* Si(100)-(2×1) with H-saturated dimers (1 H on each dimer Si), one impact of a neutral 50 eV Ar atom, angle of incidence 75° (normal = 0°), 1.61 Å from H 1.4 Å above the top and 0.75 Å from H 1.4 Å above the top, 0 K, depth below the topmost host atom, negative for positions above it: r2SCAN molecular dynamics (remark: one trajectory, not a mean) E_k(slab) after 25.9 fs 0.00 eV, E_k(slab) after 30.1 fs 0.00 eV, E_k(slab) after 64.7 fs 3.24 eV, E_k(slab) after 91.2 fs 4.58 eV, E_k(slab) after 96.9 fs 5.48 eV, E_k(slab) after 137.1 fs 3.45 eV
* fluorinated m-HfO2(-111) (18.3 F/nm²), one impact of a neutral 25 eV Kr atom, incident at 90° to the surface plane, undeflected path 1.14 Å from F and 1.30 Å from Hf, respectively 1.0 Å above and 0.5 Å below the highest host atom, depth positive below that atom, target temperature 0 K: r2SCAN molecular dynamics (remark: the total energy wasn't well conserved; one trajectory, not a mean) E_k(slab) after 1.3 fs 0.00 eV, E_k(slab) after 9.8 fs 0.00 eV, E_k(slab) after 18.4 fs 0.07 eV, E_k(slab) after 27.1 fs 1.49 eV, E_k(slab) after 38.7 fs 3.70 eV, E_k(slab) after 52.8 fs 7.89 eV